Simulation summary

[r²SCAN] Nd2Zn15Ge2 (R-3m): formation energy from the elements = -0.23 eV per atom
[r²SCAN] TaNbCrMn (P4mm): absorption cross section per unit volume of a small sphere in water from 400 to 700 nm = 7.7 μm²/μm³, absorption cross section per unit volume of a small sphere in water from 700 to 1350 nm = 4.6 μm²/μm³
[r²SCAN] Lu2Mo2C3 (C2/m): lutetium 5d density of states at the Fermi energy per eV per lutetium atom = 0.27, lutetium 4f density of states at the Fermi energy per eV per lutetium atom = 0.007, molybdenum 4d density of states at the Fermi energy per eV per molybdenum atom = 0.53, carbon 2p density of states at the Fermi energy per eV per carbon atom = 0.12
[r²SCAN] HfZr3CN3 (Pm-3m): mean imaginary part of the interband dielectric function from 800 to 2500 nm = 14